C10H24Br6Ga2P2 (P-1); r2SCAN+rVV10; heat of formation -0.4 eV per atom
C6H10CoO6 (C2/c); r2SCAN+U+rVV10; effective mass of holes at 8° to the ab-plane normal 13 mₑ; m*_h,b 23 mₑ; m_h at 8° to [100] 32 mₑ
Ba4Sr5Zn2 (P2/m); r²SCAN; heat of formation 0.0 eV per atom
Ca2Bi2O2S3 (C2/m); r²SCAN; electron effective mass m_n* (density of states) 0.98 mₑ; N_c at 300 K 2.4e+19 cm^-3; E_CB2 − E_CB1 0.77 eV; m_h* 0.92 mₑ; density of states effective mass of holes 1.0 mₑ; hole effective density of states (Nv) at 300 K 2.7e+19 cm^-3